Computed values

amorphous In-Ga-Zn oxide (In:Ga:Zn = 2:1:2), O atom (bonded to 3 In and 1 Ga; 2.99 Å from the defect) at an O vacancy holding one H (charge -1; as H on metal; the missing O was bonded to 1 In, 1 Ga and 1 Zn; nearest metals Ga at 1.9 Å, Zn at 1.9 Å, In at 2.2 Å, In at 3.5 Å and Ga at 3.5 Å); DFT (r2SCAN) (remark: such values missed their lab check; a learned potential made the glass; it may ionize in a larger cell; metals trap two of the electrons, and in HSE06 such forms are almost never as stable as charge +1); ¹⁷O NMR quadrupolar coupling parameter C_Q: 2.83 MHz; EFG tensor asymmetry: 0.69
dissociation of MoOBr$_2$* into MoOBr* and Br* on Si-terminated hexagonal MoSi$_2$(10$\bar{1}$1); RPBE//rev-vdW-DF2 (remark: this method puts whole depositions too far uphill; the surface itself rearranges); reaction energy for separately adsorbed reactants and products: 0.10 eV
silanol-terminated SiO$_2$ (α-cristobalite, (101) face) with 4.9 single ≡Si–OH sites per nm², O atom (in a molecule with no bond to the surface; bonded to H and C; accepting an H bond from O, donating an H bond to O) of intact adsorbed acetylacetone (enol), adsorbed at a surface density of 0.61 × 10¹⁴ per cm²; r2SCAN ΔSCF on r2SCAN+rVV10 geometries (remark: its lab check passed, but had no case like this); O 1s XPS binding energy referred to the vacuum level of the surface before adsorption and calibrated to a single measured peak: 539.23 eV; O 1s BE shift from the substrate signal: 1.26 eV; O 1s initial-state shift vs. the substrate line: 1.32 eV; final-state term of ΔE$_B$(O 1s) relative to the substrate peak: -0.06 eV
non-crystalline In–Ga–Zn oxide with [In]:[Ga]:[Zn] = 1:3:2, Ga atom (with a share of the trapped electrons; neighbours O at 1.87, 1.90 and 1.91 Å; nearest metal Zn at 2.51 Å; 3.59 Å from the defect) at an O vacancy holding one H (charge -1; as H on metal; the missing O was bonded to 2 In, 1 Ga and 1 Zn; nearest metals In at 2.0 Å, In at 2.2 Å, Ga at 2.2 Å, Zn at 2.3 Å and Ga at 3.5 Å); LAK ΔSCF on r2SCAN geometries (remark: not checked against measurements; a learned potential made the glass; metals trap two of the electrons, and in HSE06 such forms are almost never as stable as charge +1; without the cell's charged background, about 0.2 eV higher per unit of positive charge); XPS chemical shift ΔE$_b$ of the Ga 2p level relative to its mean in the defect-free film: 0.09 eV
polar orthorhombic (Pca21) HfO2 with Ba on 3.12% of the cation sites and Nb on 6.25% of the cation sites, stress-free, one quasi-random Hf29Nb2BaO64 cell; r2SCAN+rVV10 (remark: not checked against measurements); cell length a: 5.250 Å; unit-cell parameter b: 5.038 Å; cell length c: 5.065 Å
β-trisilicon tetranitride (P6$_3$/m), point defect Ag$_\text{Si}$, total magnetic moment 1 μB for q = -2 and 0 μB for q = -3; DFT (r2SCAN) (remark: such values missed their lab check); relaxation energy in charge state -2, from the equilibrium geometry of charge state -3: 0.66 eV; Huang–Rhys factor for lattice relaxation after the charge-state change -3 → -2, evaluated in charge state -2: 19; effective phonon energy at charge -2, -2/-3 configuration coordinate: 26 meV; relaxation energy in charge state -3, from the equilibrium geometry of charge state -2: 0.60 eV; Huang–Rhys factor for lattice relaxation after the charge-state change -2 → -3, evaluated in charge state -3: 19; effective phonon energy at charge -3, -2/-3 configuration coordinate: 23 meV
gas-phase reaction ZnCl(OH) → ZnCl + OH; a collision-limit estimate on PBE0-D3(BJ) (remark: not checked against measurements); upper-bound log10 k(p→∞) at 200 °C, with k in s⁻¹: -25.6; upper-bound log10 k(p→∞) at 300 °C, with k in s⁻¹: -18.1; upper-bound log10 k(p→∞) at 400 °C, with k in s⁻¹: -12.9
N-substituted o-HfO$_2$ (Pca2₁, polar) with N on 9.38% of anion sites and compensating vacancies on 4.69% of O sites, fully relaxed Hf$_{32}$O$_{55}$N$_6$ supercell; r2SCAN+rVV10; CN_eff(Hf): 6.5; average bond length of Hf: 2.131 Å; CN_eff(O): 3.4; average bond length of O: 2.129 Å; CN_eff(N): 3.9; average bond length of N: 2.140 Å
HfF$_4$(100) with an extra HfF$_4$ formula unit, ligand transfer F* + AlCl(CH3)2 → CH3* + AlFCl(CH3), which hands CH3 to the added Hf atom (originally bonded to 6 F), lateral cell area of 1.52 nm²; r2SCAN+rVV10; Bader charge of the reacting Hf atom at the transition state: 2.77 e; Bader charge of the reacting F atom at the transition state: -0.86 e; Bader charge of the reacting Al atom at the transition state: 2.48 e; Bader charge of the reacting C atom at the transition state: -0.66 e
SiHN(C(CH$_3$)(NCH$_3$))(CH$_3$)* → Me-amd* + SiH* on the Ru(10$\bar{1}$1) surface, Me-amd: N,N'-dimethylacetamidinate; harmonic transition-state theory on r2SCAN+rVV10//rev-vdW-DF2 (remark: the same calculation in rev-vdW-DF2 missed its lab check on barriers); log10 k$_{fwd}$ (s⁻¹) at 200 °C: 9.1; log10 k$_{fwd}$ (s⁻¹) at 300 °C: 9.8; log10 k$_{fwd}$ (s⁻¹) at 400 °C: 10.3; log10 of the reverse reaction rate per site in s⁻¹ at unit coverages and 300 °C: 3.9
clean (110) facet of W, reaction RuCpEt(CO)2 → C9H9O2Ru* + H* (by C-H scission; RuCpEt(CO)2 = dicarbonyl(cyclopentadienyl)(ethyl)ruthenium), lateral cell area: 1.13 nm²; optB88-vdW//r2SCAN+rVV10 (remark: r2SCAN+rVV10 missed its lab check on barriers); activation barrier from the adsorbed state: 0.21 eV; saddle-point energy relative to the isolated reactants: -3.43 eV
RhH(PF$_3$)$_3$(ads) → Rh(PF$_3$)$_3$(ads) + H(ads) on Si-terminated RhSi(011) (MnP type, axes b < a < c); RPBE//rev-vdW-DF2 (remark: this method puts whole depositions too far uphill); reaction energy for separately adsorbed reactants and products: -0.42 eV
clean Si(001)-2×1, reaction SiH3CH3(g) → SiH2CH3* + H* (dissociative adsorption; SiH2CH3 goes to the As atom and H to the Si atom) at the two atoms of one dimer (bare Si and bare As), 2.36 nm² cell; rev-vdW-DF2//r2SCAN+rVV10 (remark: not checked against measurements); adsorption energy before reaction, E(adsorbed) − E(separated): -0.48 eV; reaction energy from separated reactants to product: -1.29 eV
H-covered Si(001)-2×1, reaction Si2H6(g) + H* → Si2H5* + H2(g) (exchange with a surface group; the molecule's Si atom gives one of its own H atoms to the leaving group, and takes the surface's) at a surface Ge atom next to Ge, 2.36 nm² cell; r2SCAN+rVV10 (remark: not checked against measurements); adsorption energy before reaction, E(adsorbed) − E(separated): -0.34 eV; reaction energy from separated reactants to separated products: -0.44 eV; ΔE$_{rxn}$ from the separated reactants to the adsorbed products, prior to desorption: -0.49 eV; ΔE$_{des}$ of the gaseous product: 0.05 eV
gas-phase reaction TeEt2 + HF → TeEtF + C2H6; ωB97M-V//PBE0-D3(BJ) (remark: not checked against measurements; the barrier from the reactants' complex may be much higher); one-step barrier height in enthalpy at 298 K with respect to the free reactants: 208.5 kJ/mol; activation Gibbs energy ΔG‡ at 298 K and 1 bar for a single step, with separated reactants as the zero of energy: 249 kJ/mol; activation Gibbs energy ΔG‡ at 500 K and 1 bar for a single step, with separated reactants as the zero of energy: 277 kJ/mol; activation Gibbs energy ΔG‡ at 700 K and 1 bar for a single step, with separated reactants as the zero of energy: 305 kJ/mol
wurtzite GaN (P63mc), interstitial H next to interstitial N, charge +1, spin 1/2, about C1 symmetry, nucleus: N with 1 N at 1.34 Å and 2 Ga at 1.91 to 1.92 Å, part of the defect and with the most spin; hybrid DFT (HSE06); isotropic ¹⁴N hfcc: 29.3 MHz; ¹⁴N anisotropic hyperfine constant b (A∥ = a + 2b): 34.6 MHz; ¹⁴N nuclear quadrupole coupling constant: -3.68 MHz; asymmetry parameter of the electric-field-gradient (EFG) tensor: 0.35; integrated spin magnetization in the atom's Voronoi volume: 0.651 electrons; spin-up minus spin-down s occupation in the atom's PAW sphere: 0.018 electrons
gaseous YFCl2, name: dichlorofluoroyttrium; ωB97M-V//ωB97X-D3(BJ); Y 5s character of the excess-electron orbital in the relaxed anion: 47 %; Y 4d character of the excess-electron orbital in the relaxed anion: 28 %; excess-electron MO fraction outside the free atoms' occupied AO shells (optimized anion): 23 %; r$_{rms}$ of the extra electron's orbital in the relaxed anion: 2.2 Å
polar orthorhombic (Pca21) Hf0.5Zr0.5O2 with Sr on 6.25% of the cation sites and compensating vacancies on 3.12% of the O sites, (001) film at 0% biaxial strain, one quasi-random Hf15Zr15Sr2O62 cell, single domain, axis 1 the long one and 3 along the polarization as counted from fluorite; DFT (PBEsol) (remark: not checked against measurements); elastic stiffness coefficient c44 (Voigt notation): 81 GPa; elastic stiffness coefficient c55 (Voigt notation): 72 GPa; elastic stiffness coefficient c66 (Voigt notation): 99 GPa
decomposition of adsorbed SiH$_3$N(CH$_3$)$_2$ to adsorbed SiH$_2$N(CH$_3$)$_2$ and adsorbed H on silicon-terminated TiSi(210) (indexed with b < c < a); harmonic transition-state theory on r2SCAN+rVV10//rev-vdW-DF2 (remark: the same calculation in rev-vdW-DF2 missed its lab check on barriers); log10 k$_{fwd}$ (s⁻¹) at 200 °C: 12.7; log10 k$_{fwd}$ (s⁻¹) at 300 °C: 12.8; log10 k$_{fwd}$ (s⁻¹) at 400 °C: 12.9; log10 of the reverse reaction rate per site in s⁻¹ at unit coverages and 300 °C: 10.1; log10 of the reactive uptake coefficient per gas-surface collision at T = 300 °C: 0.0
PtBi$_2$ (platinum dibismuthide) (P31m), crystal structure from r2SCAN; PBEsol + Boltzmann transport with a constant mean free path (remark: not checked against measurements; without dispersion, so weakly bound layers or chains may lie too far apart); three-axis-averaged transverse orbital Δρ/ρ(0) at Bℓ = 100 T nm (ℓ the mean free path): 4.2 %; three-axis-averaged transverse orbital Δρ/ρ(0) at Bℓ = 1000 T nm (ℓ the mean free path): 81 %; orbital contribution to the longitudinal magnetoresistance at Bλ = 100 T nm, averaged over x, y and z: 1.7 %; orbital contribution to the longitudinal magnetoresistance at Bλ = 1000 T nm, averaged over x, y and z: 34 %
amorphous In-Ga-O with In:Ga = 2:1, O atom (bonded to 2 In and 2 Ga; 3.80 Å from the defect) at interstitial H (charge -1; as a hydroxyl; nearest metals Ga at 2.3 Å, In at 2.6 Å, Ga at 2.7 Å, In at 3.0 Å and Ga at 3.5 Å); DFT (r2SCAN) (remark: such values missed their lab check; a learned potential made the glass; it may ionize in a larger cell; metals trap two of the electrons, and in HSE06 such forms are almost never as stable as charge +1; includes a lasting rearrangement of the glass); ¹⁷O NMR quadrupolar coupling parameter C_Q: -2.02 MHz; EFG tensor asymmetry: 0.49
silicon vacancy close to the Si(001)/Si$_4$O$_5$N$_2$ interface, Δz = 0.6 Å into Si from interface 2, bonded to 2 O, 2 Si; HISS (remark: one site in one model; shallow levels aren't counted; a nearby site is lower; a lower state of another sort isn't counted; the defect moves or rebonds away from this site; includes a wider rearrangement of the stack; probably a metastable form); q at E$_F$ = E$_{CBM}$ of Si: -2 e
bare Cu(111), inhibitor layer of butylsilane (bound by SiH3(nBu) → SiC4H11* + ½ H2), 1.48 nm² cell; RPBE//r2SCAN+rVV10 (remark: r2SCAN+rVV10 missed its lab check on layers' densities and losses; a denser layer of further products may form); reaction energy per additional molecule on increasing the coverage from 5.4 to 6.1 nm⁻²: 1.44 eV
the aqueous cleavage of the Si-O bond of Si(CH3)2(CH2OC(O)(C(CH3)(=CH2)))-OCH3 by acid hydrolysis with H3O⁺, 3 further explicit waters, etchant at 1 mol/L, associative path; ωB97M-V/SMD//B3LYP-D4 (remark: this method missed its lab check); activation free energy at 25 °C (largest rise from the reactants or any earlier minimum): 55.6 kJ/mol; decadic logarithm of the Eyring–Polanyi rate per bond in s⁻¹ at 25 °C with etchant at 1 mol dm⁻³: 3.0; common logarithm of the per-bond second-order rate constant k$_2$ in L mol⁻¹ s⁻¹ (Eyring theory, 25 °C, infinite dilution): 3.0